r2SCAN+rVV10 run on a free-standing (110) film of 8 cation layers cut from monoclinic (P21/c) HfO2, in-plane lattice relaxed, with areas as cut, bare (remark: not checked against measurements) finished: layer-resolved ECoN averaged over both slab faces, cation layer 1 from the surface = 5.4, layer-resolved ECoN averaged over both slab faces, cation layer 2 from the surface = 6.5, layer-resolved ECoN averaged over both slab faces, cation layer 3 from the surface = 6.6, layer-resolved ECoN averaged over both slab faces, cation layer 4 from the surface = 6.7
r2SCAN+rVV10 run on freestanding (101)-oriented Hf0.5Zr0.5O2 thin film 8 cation layers thick, cut from the ferroelectric orthorhombic Pca2_1 phase, c as the polar axis, Hf and Zr alternating plane by plane, 37 Å² slab cell with 2 × (F replacing O on its negative face plus F⁻ added on its positive face) (remark: not checked against measurements; it may have no barrier to the lower form; only metastable) finished: cation layer 1 effective coordination number (layers numbered from the +P face) = 5.1, cation layer 2 effective coordination number (layers numbered from the +P face) = 6.4, cation layer 3 effective coordination number (layers numbered from the +P face) = 7.0, cation layer 4 effective coordination number (layers numbered from the +P face) = 7.2, cation layer 5 effective coordination number (layers numbered from the +P face) = 6.7, cation layer 6 effective coordination number (layers numbered from the +P face) = 6.6